DFT results

[r2SCAN] TbCoGe (Pnma): rigidity modulus = 58 GPa, Young's modulus E = 138 GPa
[r2SCAN] orthorhombic Sr-Ni-Ga compound SrNi2Ga2 (Fddd, no. 70): rigidity modulus = 13 GPa, Young's modulus E = 38 GPa
[r2SCAN] monoclinic Cu2ZrTe3 (copper zirconium telluride) (C2/m, no. 12): rigidity modulus = 24 GPa, Young's modulus E = 60 GPa
[r2SCAN] tetragonal Th-Al compound ThAl12 (I4/mmm, no. 139): rigidity modulus = 40 GPa, Young's modulus E = 105 GPa
[r2SCAN] orthorhombic Ca-Ni-Al compound CaNi2Al5 (Immm, no. 71): rigidity modulus = 57 GPa, Young's modulus E = 141 GPa
[r2SCAN+rVV10] Rb2C2O4 (Pbam): rigidity modulus = 10 GPa, Young's modulus E = 29 GPa
[r2SCAN+rVV10] Mg2ZnSeS2 (Cmc21): rigidity modulus = 22 GPa, Young's modulus E = 60 GPa
[r2SCAN+rVV10] monoclinic AgCdGaTe3 (silver cadmium gallium telluride) (Cm, no. 8): rigidity modulus = 15 GPa, Young's modulus E = 41 GPa